First-principles data

With r2SCAN, we obtain for Cu substituting for Si at the Σ13 (510)[001] symmetric tilt grain boundary in diamond-cubic Si (substituting for Si 1.7 Å from the boundary plane, charge 0, one solute atom per 1.51 nm²) (remark: not checked against measurements) a segregation energy from a substitutional site in bulk Si (negative if bound) of -0.54 eV.